Simulation summary

* Sr3GeTe4 (Pmn21): r²SCAN+rVV10 average Bader volume per Sr atom 20.5 Å³, average Bader volume per Ge atom 24.7 Å³, average Bader volume per Te atom 49.8 Å³